Calculated properties

| crystal | symmetry | case | functional | result |
|---|---|---|---|---|
| In₃Ga₂AlP₆ | Cm, #8 | +1% uniaxial strain along [100] | PBE0@PBE | theoretical lowest direct bandgap 2.269 eV |
| InGa3N3As | P3m1 | - | PET-MAD-S 1.6 (machine-learned potential) | formation energy -0.2 eV atom⁻¹ |